{"compound": "interstitial Pt in amorphous HfO2", "system": "EF at midgap", "method": "PBEsol on r2SCAN geometries", "remark": "not checked against measurements; a learned potential made the glass", "equilibrium charge state [e]": 0.00}
{"compound": "interstitial Ga in amorphous Ta3N5", "system": "EF at midgap", "method": "DD-PBE0 on r2SCAN geometries", "remark": "not checked against measurements; a learned potential made the glass", "equilibrium charge state [e]": 3}
{"compound": "AlN", "space_group": "P63mc", "system": "Al-site Fe at an a+c mixed threading dislocation (TMD), slip vector 1/3⟨11-23⟩, slip plane (1-100), line sense [0001], minimum-energy core found, single defect in a cell 10.0 Å long along the line", "method": "HSE06 on r2SCAN geometries", "remark": "not checked against measurements", "most stable charge state at the dislocation core with the Fermi level at mid-gap [e]": -1, "equilibrium charge state q in the bulk for EF = E_VBM + Eg/2 [e]": 0.00, "(+1/0) transition level above the bulk valence band maximum for the defect at the dislocation core [eV]": 1.65, "(0/-1) transition level above the bulk valence band maximum for the defect at the dislocation core [eV]": 2.70, "(-1/-2) transition level above the bulk valence band maximum for the defect at the dislocation core [eV]": 4.09, "+1/0 charge-state transition energy in the bulk crystal, away from the dislocation, referenced to the bulk valence band edge [eV]": 0.39}
{"compound": "interstitial Y in amorphous AlN", "system": "EF at midgap", "method": "DD-PBE0 on r2SCAN geometries", "remark": "not checked against measurements; a learned potential made the glass", "equilibrium charge state [e]": 1}
{"compound": "ZnO", "space_group": "P63mc", "system": "Cu interstitial at a threading edge dislocation, Burgers vector 1/3⟨11-20⟩, line along [0001], glide plane (1-100), core structure: 8 ring, one defect per 10.4 Å of line", "method": "HSE06 on r2SCAN geometries", "remark": "not checked against measurements", "most stable charge state at the dislocation core with the Fermi level at mid-gap [e]": 1, "equilibrium charge state q in the bulk for EF = E_VBM + Eg/2 [e]": 1}
{"compound": "Ge", "space_group": "Fd-3m", "system": "interstitial silver atom at a 30° Shockley partial dislocation, Burgers vector 1/6⟨112⟩, line along ⟨110⟩, glide plane (111), core structure: glide set, with its core atoms paired along the line, one defect per 16.1 Å of line", "method": "HSE06 on r2SCAN geometries", "remark": "not checked against measurements; an electronic state is unsure", "most stable charge state at the dislocation core with the Fermi level at mid-gap [e]": 1, "equilibrium charge state q in the bulk for EF = E_VBM + Eg/2 [e]": 1}
{"compound": "interstitial Au in amorphous Si2N2O", "system": "EF at midgap", "method": "r2SCAN+rVV10 on r2SCAN geometries", "remark": "not checked against measurements; a learned potential made the glass; no lower charge was tried", "equilibrium charge state [e]": -1}
{"compound": "InP", "space_group": "F-43m", "system": "Mg_In at the In core of the 90° Shockley partial dislocation, Burgers vector 1/6⟨112⟩, line along ⟨110⟩, glide plane (111), core structure: glide set, with the double-period reconstruction, one defect per 16.7 Å of line", "method": "HSE06 on r2SCAN geometries", "remark": "not checked against measurements", "equilibrium charge state q at the dislocation core for EF = E_VBM + 64% of Eg [e]": 1, "thermodynamically stable defect charge state in bulk, EF at 64% of the band gap above the VBM [e]": -1}
{"compound": "single Be impurity in carbon-doped silicon oxide (SiCOH) with 25% CH2 bridging", "system": "EF at midgap", "method": "DD-PBE0 on r2SCAN geometries", "remark": "not checked against measurements; the glass is a bond-switching model; no lower charge was tried", "equilibrium charge state [e]": 0.00}
{"compound": "Si", "space_group": "Fd-3m", "system": "interstitial platinum atom at a 90° Shockley partial dislocation, Burgers vector 1/6⟨112⟩, line along ⟨110⟩, glide plane (111), core structure: glide set, with the single-period reconstruction, one defect per 15.4 Å of line", "method": "HSE06 on r2SCAN geometries", "remark": "not checked against measurements", "most stable charge state at the dislocation core with the Fermi level at mid-gap [e]": 0.00, "equilibrium charge state q in the bulk for EF = E_VBM + Eg/2 [e]": 0.00, "(+1/0) transition level above the bulk valence band maximum for the defect at the dislocation core [eV]": 0.16, "(0/-2) transition level above the bulk valence band maximum for the defect at the dislocation core [eV]": 0.91}
{"compound": "C", "space_group": "Fd-3m", "system": "Ti on C's site at the Lomer edge dislocation, Burgers vector 1/2⟨110⟩, line along ⟨110⟩, glide plane (001), core structure: 5/7 ring, one defect per 10.1 Å of line", "method": "HSE06 on r2SCAN geometries", "remark": "not checked against measurements; the crystal between the cell's cores is strongly sheared", "most stable charge state at the dislocation core with the Fermi level at mid-gap [e]": 0.00, "equilibrium charge state q in the bulk for EF = E_VBM + Eg/2 [e]": 0.00, "(0/-1) transition level above the bulk valence band maximum for the defect at the dislocation core [eV]": 2.97, "(-1/-2) transition level above the bulk valence band maximum for the defect at the dislocation core [eV]": 4.00, "0/-1 charge-state transition energy in the bulk crystal, away from the dislocation, referenced to the bulk valence band edge [eV]": 4.20}
{"compound": "interstitial Cr in amorphous Si3N4", "system": "EF at midgap", "method": "r2SCAN", "remark": "not checked against measurements; a learned potential made the glass; no lower charge was tried; the guest binds to a flaw of the glass in some cells", "equilibrium charge state [e]": 0.00}